compound, case, functional, remark, result
Ru(C6H6)(ads) → Ru(ads) + C6H6(ads) on Ru(10-11), -, optB88-vdW//rev-vdW-DF2, this method puts whole depositions too far uphill, reaction energy (each species adsorbed separately) -0.40 eV
bare TiN(100), "reaction HCOOH → CHO2* + H* (by C-H scission, on the surface's metal atoms), 1.16 nm² cell", RPBE//r2SCAN+rVV10, not checked against measurements, "reaction energy (from the separated reactants to the adsorbed products, with the surface annealed) 0.35 eV"
"Cu2O(100) surface bearing 5.6 bridging OH groups per nm², representing the native oxide of copper", "reaction O-H* + HfCl4 → O-HfCl3* + HCl at a full inhibitor layer of butylphosphonic acid (bound by BuPO3H2 + OH* → PC4H10O3* + H2O; 5.6 per nm²), less one molecule per cell,, 1.43 nm² cell", r2SCAN+rVV10, not checked against measurements; the reference layer relaxed to a lower form, reaction energy (from the separated reactants to the separated products) -0.02 eV
the reaction SiBrI2* → SiI2* + Br* on Si-terminated tetragonal MoSi2(112), -, r2SCAN+rVV10//rev-vdW-DF2, not checked against measurements; a pose with a barely broken bond is lower, reaction energy (each species adsorbed separately) -0.48 eV
the reaction AlHF2* → AlF2* + H* on Ir(111), -, optB88-vdW//rev-vdW-DF2, this method puts whole depositions too far uphill; a bond is so stretched that an adsorbate may be little more than its pieces, reaction energy (each species adsorbed separately) 0.12 eV
the reaction Ir(Me-amd)(CO)* → Ir(Me-amd)* + CO* on Si-terminated IrSi(011) (axes b < a < c), "Me-amd: N,N'-dimethylacetamidinate", RPBE//rev-vdW-DF2, this method puts whole depositions too far uphill, reaction energy (each species adsorbed separately) 0.60 eV
WOI(ads) → WO(ads) + I(ads) on the W(110) surface, -, r2SCAN+rVV10//rev-vdW-DF2, this method puts whole depositions too far uphill, reaction energy (each species adsorbed separately) 0.27 eV
a-SiBCN containing 8 at.% H (Si28B24N54C8H10 cell), "reaction Si-N + NH3 → Si-NH2 + H-N of one molecule with one Si-N bond, at one 1.84 Å bond picked for a low transition state and for a low product, with the attacked Si bonded to 4 N, and the leaving N to 3 Si at angles of 108° and 129° to the bond", rev-vdW-DF2 on r2SCAN+rVV10 geometries, the same calculation in r2SCAN+rVV10 missed its lab check on reaction energies; the glass is a bond-switching model; this glass's gap and easiest reactions may be those of defects, "reaction energy (from the free gas and the empty glass, negative if favourable) -1.41 eV"
decomposition of adsorbed Rh(CH3)Cl2 to adsorbed RhCl2 and adsorbed CH3 on the Rh(111) surface, -, r2SCAN+rVV10//rev-vdW-DF2, this method puts whole depositions too far uphill; the slab's lower magnetic state isn't used, reaction energy (each species adsorbed separately) -0.23 eV
reaction Ni(CH2CHCH)(Cp)* → Ni(Cp)* + CH2CHCH* on Ni/Si-terminated NiSi(111), -, optB88-vdW//rev-vdW-DF2, this method puts whole depositions too far uphill, reaction energy (each species adsorbed separately) -0.64 eV
reaction TiCpCl* → Ti(Cp)* + Cl* on Al-terminated γ-TiAl(110), -, optB88-vdW//rev-vdW-DF2, this method puts whole depositions too far uphill, reaction energy (each species adsorbed separately) 0.22 eV
reaction of adsorbed CpTiCl3 with adsorbed AlI2 to give adsorbed CpTiCl2 and AlClI2 on Al3Ti(110) with Al termination, -, rev-vdW-DF2, this method puts whole depositions too far uphill, reaction energy (each species adsorbed separately) -0.98 eV